A surface N atom (bonded to 2 H, and to C of the adsorbate; donating an H bond to N; 0.5 Å below the adsorbate-free surface's top heavy atom) beside reacted Mo(CO)6 (turned into C6H2MoNO6 (with NH2 from the slab, on Si)) on amorphous Si3N4 with 4.3 NH2 and 4.3 NH per nm² (coverage 0.86 per nm²) was studied in PBEsol ΔSCF on r2SCAN+rVV10 geometries (remark: its lab check passed, but had no case like this; one small patch, and a learned potential made the glass; the surface is metastable, as it has a lower form; other products may be lower), where its N 1s BE (vs. E_vac of the adsorbate-free surface, one-point calibration to experiment) equals 403.80 eV and its N 1s CLS relative to the substrate component equals 2.63 eV.